Simulation summary

Compound & Symmetry & experiment & Method & Birefringence & Refractive index \\
\hline
monoclinic ordered Bi2Te2.5S0.5 & Cm & - & r2SCAN, of the electrons alone, at long wavelengths & 1.014 & 4.695 \\
orthorhombic CaCdO2 & Pmma & - & HSE06, of the electrons alone, at long wavelengths & 0.104 & 1.898 \\
BeGeAs2 & I-42d & - & HSEsol, of the electrons alone, at long wavelengths & 0.012 & 3.249 \\
cubic BaTiO3 & Pm-3m & refractive index = 2.4 (cubic, single crystal, approximate, above Curie point, interferometry); BaTiO3 (tetragonal, P4mm): size of the birefringence = 0.055 (single crystal, 298 K, negative, n_c - n_a = -0.055) & r2SCAN0, of the electrons alone, at long wavelengths & 0.000 & 2.261 \\
cubic antimony trioxide & Fd-3m & refractive index = 2.09 (senarmontite, at 589 nm); Sb2O3 (valentinite, Pccn): size of the birefringence = 0.17 (single crystal) & r2SCANh, of the electrons alone, at long wavelengths & 0.000 & 1.977 \\
trigonal Ca5Ta4O15 & P-3c1 & - & r2SCANh, of the electrons alone, at long wavelengths & 0.075 & 2.015 \\
hexagonal LuZn3N3 & P6_3/mmc & - & HSE06, of the electrons alone, at long wavelengths & 0.006 & 2.575 \\
double perovskite strontium aluminum tantalate & Fm-3m & - & r2SCANh, of the electrons alone, at long wavelengths & 0.000 & 1.967 \\
trigonal Sr3Al3NbSi2O14 & P321 & - & r2SCAN0, of the electrons alone, at long wavelengths & 0.029 & 1.705 \\
Ba2HfO4 & I4/mmm & - & PBE0, of the electrons alone, at long wavelengths & 0.023 & 1.964 \\
monoclinic ordered Ta0.5Nb0.5ON & P2_1 & - & r2SCAN, of the electrons alone, at long wavelengths & 0.303 & 2.941 \\
K2NiF4-type dicalcium silicate & I4/mmm & Ca2SiO4 (larnite): refractive index = 1.715 (at 589 nm, single tabulated value); Ca2SiO4 (β, P21/c): size of the birefringence = 0.016 & r2SCAN0, of the electrons alone, at long wavelengths & 0.000 & 1.797 \\
monoclinic Gd4Al4O11 & Pm & - & PBEsol, on the structure from r2SCAN+rVV10, of the electrons alone, at long wavelengths & 0.108 & 2.692 \\
cubic CaMo2O4 & Fd-3m & - & HSE06, on the structure from r2SCAN+U, of the electrons alone, at long wavelengths & 0.000 & 2.104 \\
Al5As3S3 & Pmm2 & - & HSEsol, of the electrons alone, at long wavelengths & 0.084 & 2.455 \\
V2As24O41 & P222 & - & r2SCAN, of the electrons alone, at long wavelengths & 0.058 & 2.320 \\